Calculated properties

* tetragonal MgSc5Ni4 intermetallic [P4/mmm]: DFT-PBEsol V/N 16.8 Å3/atom
* hexagonal Sc3CuZn3Si2 (scandium copper zinc silicide) [P-62m], (10-10) slab, slab thickness = 11.1 Å: DFT-PBEsol γ_surf 1.83 J/m²
* tetragonal BaCuN (barium copper nitride) [P42/mmc], neutral Ba vacancy defect, periodic cell with 24 atoms: DFT-PBEsol D(E) averaged from about 0.4 eV below to about 0.4 eV above E_F 0.448 states/eV per atom
* Sc3Au2CuZn3 [P31m], neutral H interstitial, 27-atom cell: BLYP D(E) averaged from about 0.4 eV below to about 0.4 eV above E_F 0.652 states/eV per atom
* Ge2TiSiO8 [Pmmm]: SevenNet-0 (machine-learned potential) K_0 221 GPa
* monoclinic SrAgVTe3 (strontium silver vanadium telluride) [P21/m], (100) slab, slab thickness = 7.6 Å: DFT-PBEsol theoretical E_gap 0.00 eV
* tetragonal VNiGa2 intermetallic [P4/mmm]: DFT-PBEsol C13 156.1 GPa, C33 201.8 GPa, C44 110.4 GPa, Poisson's ratio (Voigt–Reuss–Hill average) 0.330, v_L (polycrystal) 5.693 km/s, polycrystalline shear wave velocity 2.871 km/s
* In4P2AsSb [P-4m2], Ge substituting for Sb, 1 in 4: DFT-r2SCAN a-axis lattice constant 4.283 Å, unit-cell parameter c 12.32 Å, mean distance between the dopant and its 4 nearest neighbours 2.639 Å, relative change in volume per atom -1.288 %
* orthorhombic PbTe2 (lead telluride) [Pnnm], (001) slab, slab thickness = 9.5 Å: DFT-HSE06 ionisation energy 4.72 eV
* Cd4HgS4Te [Imm2], (100) surface, 8.5 Å film: DFT-PBEsol theoretical E_gap 0.90 eV
* monoclinic Zr3Pd2Zn7 intermetallic [C2/m], Y replacing Zr (15-fold site), 1/9 substitution: vdW-DF2 D(E) averaged from about 0.4 eV below to about 0.4 eV above E_F 0.789 states/eV per atom
* tetragonal LaRhSb2 (lanthanum rhodium antimonide) [P4/nmm], (101) slab, slab thickness = 12.0 Å: DFT (LDA) (remark: doubtful: it includes the strain energy of another functional's geometry) γ_surf 0.89 J/m²
* BaPbFeNbO6 [F-43m]: SCAN0 maximum spin magnetic moment on a single atom 4.312 Bohr magnetons
* orthorhombic Cu2CdSiS2Se2 [Fmm2]: r²SCAN+SOC directionally averaged hole effective mass (harmonic mean) 0.475 m₀
* hexagonal WNi2 intermetallic [P6/mmm]: DFT-r2SCAN V/N 12.1 Å3/atom
* monoclinic CsCo3O6 (cesium cobalt oxide) [C2/m], (010) slab, slab thickness = 8.4 Å: r²SCAN+rVV10 total magnetic moment per atom 0.40 μB per atom
* hexagonal InGaO3 [P63/mmc], Na substituting for In, 1 in 6: DFT-PBEsol total spin moment m_s of the cell 2 Bohr magnetons, maximum spin magnetic moment on a single atom 0.199 Bohr magnetons
* monoclinic Mg3HgZn2S6 (magnesium mercury zinc sulfide) [Cm], Au replacing Mg (site 2 of 3), 1/9 substitution: DFT-r2SCAN total spin moment m_s of the cell 1 Bohr magnetons, maximum spin magnetic moment on a single atom 0.279 Bohr magnetons
* monoclinic GaAl4P4As [Cm]: r²SCAN+D4 (remark: doubtful: it includes the strain energy of another functional's geometry) formation energy from the elements -0.66 eV per atom
* orthorhombic La2Rh3AuSb4 (lanthanum rhodium gold antimonide) [C222], Ca replacing La, 1/6 substitution: PET-OMAD-S (machine-learned potential) substitutional energy 0.88 eV
* SnGe2SiSe8 [P-4], Bi substituting for Se (next to 1 Ge and 1 Si), 1 in 16: DFT-HSE06 theoretical largest spacing between adjacent energy levels near the Fermi level 1.087 eV, theoretical ε(lowest unoccupied) − ε(highest occupied) 0.000 eV
* Ni3Bi2Te2 (nickel bismuth telluride), (001)-oriented film, ≈12-Å-thick layer, indices in the ordered crystal's lattice basis: DFT-r2SCAN work function Φ 4.35 eV
* monoclinic Sn5BiSe6 (tin bismuth selenide) [C2/m], (010) slab, slab thickness = 12.4 Å: DFT-HSE06 theoretical E_gap 0.00 eV
* trigonal InGa3P3Sb [P3m1]: DFT-PBEsol lowest q = 0 optical phonon frequency ν_opt (minus sign if imaginary) 40.65 cm-1